Simulation summary

* amorphous HfO2 with 6.7 OH per nm², reaction O-H* + MoO2Cl2 → O-MoO2Cl* + HCl at a full inhibitor layer of bis(dimethylamino)dimethylsilane (bound by SiMe2(NMe2)2 + H* → SiC4H12N* + C2H7N; 1.7 per nm²), less one molecule per cell,, 1.19 nm² cell, gas at 10 Pa: transition-state theory on r2SCAN+rVV10 (remark: not checked against measurements; a lower path may exist; from a constrained structure, not a true saddle; includes a rearrangement of the surface; one patch of a glass that a learned potential made; the top may be a constrained point on the way into the layer; with estimated vibrations) log10 of the site-normalised net rate (s⁻¹) at 250 °C, parallel reactions not considered 4.1, log10 of the site-normalised net rate (s⁻¹) at 400 °C, parallel reactions not considered 3.8, log10 of the site-normalised net rate (s⁻¹) at 550 °C, parallel reactions not considered 3.2
* Ru(0001) surface covered by disordered RuO₂ with 3.8 OH/nm² (Ru native-oxide model), reaction O-H* + Mo(NtBu)2(NMe2)2 → O-Mo(NtBu)(NHtBu)(NMe2)2* (Mo(NtBu)2(NMe2)2 = bis(tert-butylimido)bis(dimethylamido)molybdenum), cell footprint 1.57 nm², gas pressure set to 10 Pa: transition-state theory on rev-vdW-DF2//r2SCAN+rVV10 (remark: this method missed its lab check on sticking probabilities; a structure isn't fully relaxed; includes a change of the surface's moments; its electronic state is in doubt; one patch of a glass that a learned potential made; the product can fall back, so it assumes a further step that takes 1 s; with estimated vibrations) log10 of the site-normalised net rate (s⁻¹) at 150 °C, parallel reactions not considered -5.5, log10 of the site-normalised net rate (s⁻¹) at 250 °C, parallel reactions not considered -4.5, log10 of the site-normalised net rate (s⁻¹) at 350 °C, parallel reactions not considered -3.9, log10 of the site-normalised net rate (s⁻¹) at 450 °C, parallel reactions not considered -5.0